Calculated properties

compound & symmetry & theory & result \\
\hline
IrCoTi$_2$ & #123 & r2SCAN meta-GGA & Co-site μ$_{spin}$ magnitude (incl. SOC) 1.66 μ_B; spin contribution to the total magnetic moment with SOC 1.75 μB per formula unit \\
TcAcPO & #129 & r2SCAN meta-GGA & Tc-site μ$_{spin}$ magnitude (incl. SOC) 0.32 μ_B; spin contribution to the total magnetic moment with SOC 0.42 μB per formula unit \\
Co$_2$CdTlCl$_8$ & #2 & r²SCAN+U+rVV10 & Co-site μ$_{spin}$ magnitude (incl. SOC) 2.67 μ_B \\
UNa$_5$Se$_5$ & #12 & r²SCAN+rVV10 & U-site μ$_{spin}$ magnitude (incl. SOC) 1.23 μ_B \\
HgCuGeF$_6$ & #5 & r2SCAN meta-GGA & Cu-site μ$_{spin}$ magnitude (incl. SOC) 0.53 μ_B; spin contribution to the total magnetic moment with SOC 0.59 μB per formula unit \\
NiRb$_2$IO$_6$ & #12 & r2SCAN meta-GGA & Ni-site μ$_{spin}$ magnitude (incl. SOC) 0.81 μ_B \\
Cs3Np2Br9 & R-3c & r²SCAN+U & Np-site μ$_{spin}$ magnitude (incl. SOC) 3.60 μ_B \\
AcCeCs$_2$S$_4$ & #10 & r²SCAN+rVV10 & Ce-site μ$_{spin}$ magnitude (incl. SOC) 0.99 μ_B; spin contribution to the total magnetic moment with SOC 0.99 μB per formula unit \\
MnNiTe$_2$ & #14 & r²SCAN+rVV10 & Ni-site μ$_{spin}$ magnitude (incl. SOC) 0.34 μ_B; Mn-site μ$_{spin}$ magnitude (incl. SOC) 3.85 μ_B; spin contribution to the total magnetic moment with SOC 3.21 μB per formula unit \\
Pt$_2$RuV & #59 & r2SCAN meta-GGA & V-site μ$_{spin}$ magnitude (incl. SOC) 0.71 μ_B; Ru-site μ$_{spin}$ magnitude (incl. SOC) 0.97 μ_B; Pt-site μ$_{spin}$ magnitude (incl. SOC) 0.20 μ_B; spin contribution to the total magnetic moment with SOC 0.61 μB per formula unit \\
MnIr3Al2 & P4/mmm & r2SCAN meta-GGA & Mn-site μ$_{spin}$ magnitude (incl. SOC) 3.89 μ_B \\
ScYSb & #139 & r²SCAN+rVV10 & Y-site μ$_{spin}$ magnitude (incl. SOC) 0.24 μ_B; Sc-site μ$_{spin}$ magnitude (incl. SOC) 0.62 μ_B; spin contribution to the total magnetic moment with SOC 1.45 μB per formula unit \\
C$_6$H$_{18}$Cl$_4$P$_2$W & #14 & r²SCAN+rVV10 & W-site μ$_{spin}$ magnitude (incl. SOC) 1.04 μ_B \\
TlBaPuCl6 & Cc & r²SCAN+U & Pu-site μ$_{spin}$ magnitude (incl. SOC) 4.56 μ_B; spin contribution to the total magnetic moment with SOC 4.85 μB per formula unit \\
CsTlMnCl4 & P21/m & r²SCAN+U+rVV10 & Mn-site μ$_{spin}$ magnitude (incl. SOC) 4.28 μ_B \\
PuCuSrS$_4$ & #11 & r2SCAN meta-GGA & Pu-site μ$_{spin}$ magnitude (incl. SOC) 4.05 μ_B; spin contribution to the total magnetic moment with SOC 3.88 μB per formula unit \\
Sr2FeIr2 & Immm & r2SCAN meta-GGA & Fe-site μ$_{spin}$ magnitude (incl. SOC) 3.03 μ_B; Ir-site μ$_{spin}$ magnitude (incl. SOC) 0.16 μ_B; spin contribution to the total magnetic moment with SOC 0.29 μB per formula unit \\
IrLaNa$_2$O$_6$ & #14 & r2SCAN meta-GGA & Ir-site μ$_{spin}$ magnitude (incl. SOC) 0.64 μ_B \\
CoCrTa & #38 & r2SCAN meta-GGA & Co-site μ$_{spin}$ magnitude (incl. SOC) 1.34 μ_B; spin contribution to the total magnetic moment with SOC 1.73 μB per formula unit \\
Sn$_2$Ga$_3$CoY$_3$ & #189 & r2SCAN meta-GGA & Co-site μ$_{spin}$ magnitude (incl. SOC) 0.83 μ_B; spin contribution to the total magnetic moment with SOC 0.55 μB per formula unit \\
Np$_2$CeLi$_3$Se$_6$ & #12 & r2SCAN meta-GGA & Ce-site μ$_{spin}$ magnitude (incl. SOC) 1.05 μ_B; Np-site μ$_{spin}$ magnitude (incl. SOC) 3.59 μ_B; spin contribution to the total magnetic moment with SOC 8.75 μB per formula unit \\
VHg$_2$CsBr$_8$ & #2 & r²SCAN+rVV10 & V-site μ$_{spin}$ magnitude (incl. SOC) 1.79 μ_B \\
Na2LaPuO6 & P21/c & r2SCAN meta-GGA & Pu-site μ$_{spin}$ magnitude (incl. SOC) 1.08 μ_B \\
TiCoBi$_2$O$_6$ & #146 & r²SCAN+U & Co-site μ$_{spin}$ magnitude (incl. SOC) 2.58 μ_B \\